Formula  System  Method  Remark  Bader charge of the attacked Nb [e]  Bader charge of the leaving O [e]  Bader charge of the molecule's attacking H [e]  Bader charge of the transferred H [e]
glassy Nb2O5  reaction Nb-O + H2 → Nb-H + H-O of one molecule with one Nb-O bond, at one typical 1.86 Å bond of the attacked NbO6 unit, leaving O shared by 2 Nb with a bond angle of 145°, molecule adjacent prior to reaction  r2SCAN+rVV10  a learned potential made the glass  2.87  -1.12  0.04  -0.04